Calculated properties

Calculations on Ru$_{2}$O$_{2}$BrCl$_{3}$ [C2, monoclinic] with PBEsol+DMFT yield a calculated band gap of 0.00 eV.
With GW (G0W0@PBE), we obtain for rhombohedral BaTiO$_{3}$ a calculated band gap of 4.11 eV. As measured, BaTiO3 (perovskite, P4mm) has a band gap of 3.22 eV.
With HSE06, we obtain for AgCuHgGeTe$_{4}$ [I$\bar{4}$, tetragonal] (uniaxial [110] strain of +0.8%) a calculated band gap of 0.20 eV.
Calculations on NbRu$_{2}$Ni [P4/mmm, tetragonal] (-3.6% isotropic strain within the (100) plane) with HSE06 yield a calculated band gap of 0.00 eV.